Simulation summary

Within HSE06 ΔSCF on r2SCAN+rVV10 geometries, an N atom (in C4H12NO3Si; bonded to 2 C and Si; accepting an H bond from O) of the adsorbed product of the step O-SiMe2(NMe2)* + O3 → O-SiMe(NMe2)(OOOMe)* (earlier: SiMe2(NMe2)2 binds at O-H and loses NMe2 as HNMe2) on α-cristobalite SiO<sub>2</sub> (101) with silanol number α<sub>OH</sub> = 4.9 nm⁻² (single silanols) (coverage 0.61 per nm²) (remark: not checked against measurements; the product may have lower forms) is found to have a core-level N 1s binding-energy shift (relative to N bonded to 2 C and Si in gaseous SiMe2(NMe2)2) of 0.88 eV.

Within PBEsol ΔSCF on r2SCAN+rVV10 geometries, an N atom (in C3H10NSi; bonded to H and Si, and to 2 Hf of the surface) of reacted SiMe3(NHSiMe3) (split into C3H10NSi (on Hf) and C3H9Si (on O)) on clean monoclinic HfO<sub>2</sub>(001) slab (coverage 0.95 per nm²) (remark: not checked against measurements; the surface is metastable, as it has a lower form; other products may be lower) is found to have a core-level N 1s binding-energy shift (relative to N bonded to H and 2 Si in gaseous SiMe3(NHSiMe3)) of -0.34 eV.

The (Hf<sub>Al</sub> + Mg<sub>Al</sub>) complex in w-AlN (charge 0, atom: N with 2 Al at 1.86 Å, 1 Hf at 1.98 Å and 1 Mg at 2.07 Å, 2.0 Å from the defect) was studied in r2SCAN ΔSCF (remark: such values missed their lab check), where its core-level N 1s binding-energy shift (relative to the perfect crystal) equals -0.36 eV, its initial-state part of the N 1s shift (relative to the perfect crystal) equals -0.13 eV and its final-state (screening) part of the N 1s shift (relative to the perfect crystal) equals -0.23 eV.

Within r2SCAN ΔSCF on HSE06 geometries, an N atom (bonded to 1 H at 1.03 Å and 3 Si at 1.84 to 1.89 Å; 3.4 Å from the defect's centre; 1.4 Å into the amorphous Si3N4 from the interface) at interstitial H (charge +1; 0.4 Å into the amorphous Si3N4 from the interface) in a stack of Si<sub>3</sub>N<sub>4</sub>/Si(001) stack (remark: atoms' shifts narrowly missed their lab check; one small model of the interface; a bond of the stack has broken) is found to have a core-level N 1s binding-energy shift (relative to the same atom without the defect) of 2.25 eV.